Crystal; System; Method; Remark; Si 2p3/2 binding energy shift relative to Si bonded to 3 Cl and Si in gas-phase Si₂Cl₆ [eV]
zinc-blende ZnS(110) with as many H₂S as top-layer Zn, one in three dissociated to SH and H; "Si atom (in Cl5Si2; bonded to 2 Cl and Si, and to S of the surface) of the adsorbed product of the step S-H* + Si2Cl6 → S-Si(SiCl3)Cl2* + HCl (SiCl3 = trichlorosilyl), surface coverage 0.82 nm⁻²"; HSE06 ΔSCF on r²SCAN+rVV10 geometries; "not checked against measurements; the surface is metastable, as it has a lower form; the product may have lower forms"; -2.21